DFT results

Nb4GePN2 (P-6m2, no. 187) by PBEsol → elastic constant C33 339.2 GPa, elastic constant C44 158.5 GPa, Poisson's ratio (Hill average) 0.305, longitudinal speed of sound in a polycrystal 6.809 km/s, transverse speed of sound in a polycrystal 3.606 km/s, elastic Debye temperature 504.1 K
Zr3Ir2AgAl3 (P-62m) by PBEsol → elastic constant C33 177.7 GPa, elastic constant C44 95.74 GPa, Poisson's ratio (Hill average) 0.313, longitudinal speed of sound in a polycrystal 5.263 km/s, transverse speed of sound in a polycrystal 2.746 km/s, elastic Debye temperature 353.0 K
Mn3PtC (P-4m2) by PBEsol → elastic constant C33 371.1 GPa, elastic constant C44 89.99 GPa, highest zone-centre vibration of the computed cell 706.5 cm⁻¹, largest spin moment on one atom 2.239 μB, Poisson's ratio (Hill average) 0.247, longitudinal speed of sound in a polycrystal 5.506 km/s
MgAg2Sn (P4/mmm, no. 123) by PBEsol → elastic constant C33 110.2 GPa, elastic constant C44 22.51 GPa, Drude plasma energy (mean over directions) 7.760 eV, Drude plasma energy (in the basal plane) 7.494 eV, Drude plasma energy (along c) 8.265 eV, resistivity times mean free path, ρλ (mean over directions) 10.32 10⁻¹⁶ Ω m²